Computed values

At the r²SCAN+U level, triclinic SnUIn$_{2}$Br$_{8}$ (P$\bar{1}$) shows a number of 5s electrons per tin atom in filled states of 2.0, a barycentre of the filled part of the Sn 5s band referenced to the valence band edge E$_{v}$ of -5.23 eV, a number of 5p electrons per tin atom in filled states of 1.4, a number of 4p electrons per bromine atom in filled states of 5.3 and a barycentre of the filled part of the Br 4p band referenced to the valence band edge E$_{v}$ of -2.48 eV.